Simulation summary

| compound | symmetry | functional | remark | θ_D from elastic constants [K] | experimental value |
|---|---|---|---|---|---|
| monoclinic GeLi2Se3 | Cm, monoclinic | r2SCAN meta-GGA | - | 189.1 | - |
| germanium-III | - | vdW-DF-cx | - | 346.4 | Ge (diamond type, Fd-3m): Debye temperature 360 K |
| orthorhombic O4TaV | Pmc2_1, orthorhombic | r2SCAN meta-GGA | - | 403.1 | - |
| orthorhombic InPb3Pd2 | Fmm2, orthorhombic | HSE06 hybrid DFT | - | 166.2 | - |
| rhombohedral Bi2Cu3K2Rb | R-3m, rhombohedral | r2SCAN meta-GGA | - | 151.8 | - |
| orthorhombic Al2CuPd6 | Fmmm, orthorhombic | DFT (PBEsol) | - | 349.4 | - |
| LaHfSbO6 | P312 | DFT (PBEsol) | - | 388.8 | - |
| CaTl2Bi2 | Cmcm | PET-MAD-S 1.6 (machine-learned potential) | doubtful: it relaxed to a cell whose proportions differ from the given one's by over 8% | 117.0 | - |